Calculated properties

| Compound | Symmetry | Functional | Density [g/cm³] | Cohesive energy [eV/atom] |
|---|---|---|---|---|
| Ba2SiO3S | R-3m, #166 | DFT-PBE | 4.00 | 5.53 |